First-principles data

aqueous-phase [Au(C2H7NO)(OH)] (linear, singlet, ligand bound by 1 amine N, protonated at alcohol O; ligand, in any protonation state: ethanolamine) was studied in B3LYP-D4/C-PCM with no outer waters, where its bond length from Au to the ligand's amine N equals 2.075 Å and its bond length from Au to hydroxide equals 2.018 Å.